Calculated properties

LaPt [P63/mmc]; MACE-MPA-0 (machine-learned potential); volume 27 Å³/atom
ordered ScAgTe1.75Se0.25 [R3m]; DFT (PBEsol); volume 25 Å³/atom
TiBr2I2 [Cmmm]; HSE06+D3; volume 34 Å³/atom
BaSb4O6 [P4/mmm]; DFT (r2SCAN); volume 16 Å³/atom
La3YBiSb3 [Amm2]; PET-OMat-S (machine-learned potential); volume 34 Å³/atom
Ba2SrS3 [P-3m1]; hybrid DFT (HSE06); volume 31 Å³/atom
Zr5Cu2Zn [I4/mmm]; DFT (PBEsol); volume 18 Å³/atom
Hf4ZrN4 [I4/m]; DFT (PBEsol); volume 13 Å³/atom
Ba2ScBiO6 [Fm-3m]; vdW-DF3-opt1; volume 15 Å³/atom
PbGe7SeTe7 [Cm]; SevenNet-0 (machine-learned potential); volume 29 Å³/atom
CoPd2 [Immm], +2.25% biaxial strain in the (001) plane; DFT (PBEsol); volume 14 Å³/atom
PtPdGe2 [Pmn21], (001) biaxial strain, ε = +1.5%; DFT (PBEsol); volume 16 Å³/atom